Computed values

Calculations on nitrogen-doped Hf₀.₅Zr₀.₅O₂, monoclinic P21/c polymorph, 3.12% anion-site substitution, 1.56% of O sites vacant as compensation (epitaxially strained to the (111) plane of the polar phase at 0% biaxial strain, in its own lowest-energy orientation, single Hf₁₆Zr₁₆O₆₁N₂ SQS) with r2SCAN+rVV10 (remark: the monoclinic phase is strongly distorted) yield an ECN of Hf of 6.2, an average bond length of Hf of 2.119 Å, an ECN of Zr of 6.2, an average bond length of Zr of 2.132 Å, an ECN of O of 3.2 and an average bond length of O of 2.127 Å.